Simulation summary

1. initially bare cubic TaN(100) with 2.6 N per nm² removed and 3 Cl put in place of each, A = 0.77 nm² per surface cell: r2SCAN+rVV10 (remark: from a provisional projection; r2SCAN+rVV10's magnetism here may be an artefact; the starting surface has a lower form) mean Cl-Ta ICOHP for added chlorine bonded to 1 Ta -5.53 eV, ⟨ICOBI⟩(Cl–Ta), added Cl, CN_Ta = 1 0.89
2. a (001) superlattice of anatase TiO2 and SiO2, 1 and 1 cation planes in turn, stress-free, space group I-4m2: r2SCAN+rVV10 (remark: not checked against measurements) effective coordination number (ECoN) of Ti 5.8, Δr$_{max}$(Ti) from the ideal site 0.00 angstrom, Δr$_{max}$(O) from the ideal site 0.18 angstrom
3. Pt [Fm-3m], Pt migration by the vacancy mechanism, path: a nearest-neighbour hop: RPBE (remark: the same calculation in PBEsol missed its lab check) migration volume ΔV$_{m}$ = ∂E$_{m}$/∂P 2.9 Å^3, biaxial strain sensitivity of the activation energy for migration, (111) plane, tension positive, signed minimum over orientations -47 meV/%, highest slope of migration energy vs. tensile biaxial strain in the (111) plane among hop orientations -14 meV/%, min. dE_m/dε over orientations (uniaxial stress ∥ [100], tensile ε > 0) -83 meV/%, maximum strain derivative of the migration barrier over orientations, uniaxial stress along [100] (tensile strain positive) 31 meV/%
4. pair of neutral Br and Tl atoms in vacuum, head-on approach along the lowest potential curve found, at the stated c.m. energy: scalar-relativistic MP2 (remark: not checked against measurements; lacks spin-orbit coupling, which matters here) closest-approach distance at 1 eV 1.939 angstrom, closest-approach distance at 3 eV 1.865 angstrom, closest-approach distance at 10 eV 1.701 angstrom, closest-approach distance at 30 eV 1.480 angstrom, closest-approach distance at 100 eV 1.201 angstrom
5. pair of neutral Ar and Y atoms in vacuum, state: lowest found, energy reference: free atoms: scalar-relativistic r2SCAN (remark: not checked against measurements) interaction energy ΔE$_{int}$ at 1.2 Å 65.06 eV, interaction energy ΔE$_{int}$ at 1.3 Å 45.33 eV, interaction energy ΔE$_{int}$ at 1.4 Å 31.79 eV, interaction energy ΔE$_{int}$ at 1.5 Å 22.39 eV, interaction energy ΔE$_{int}$ at 1.6 Å 15.76 eV, interaction energy ΔE$_{int}$ at 1.8 Å 7.720 eV
6. amorphous HfF$_{4}$, reaction HfI* + F* + SiI4(g) → HfI2* + SiFI3(g) at a top Hf atom (originally bonded to 6 F), A = 1.39 nm² per surface cell: RPBE//r2SCAN+rVV10 (remark: not checked against measurements; one site of one small amorphous model) ligand uptake energy (negative = exothermic) 0.29 eV
7. 4H-CSi [P6$_{3}$mc], $\mathrm{Rh_{i}}$, M$_{tot}$ = 1 μ_B at q = +2, M$_{tot}$ = 2 μ_B at q = +1: HISS (remark: the spin is unsure; this method missed its lab check) (2+/+) level relative to the valence band maximum 1.32 eV, (2+/+) level's depth below the conduction band minimum 2.36 eV
8. HfBr4 adsorbed on Si(100)-(2×1), with one OH and one H on each dimer, and every OH on the same side of the row, coverage 0.85 per nm², intact: r2SCAN+rVV10 shortest adsorbate–surface Hf–O distance 2.24 angstrom, closest H···Br hydrogen-bonding contact, surface O-H as donor 2.63 angstrom, largest change in d(Br–Hf) from the free to the adsorbed molecule 0.065 angstrom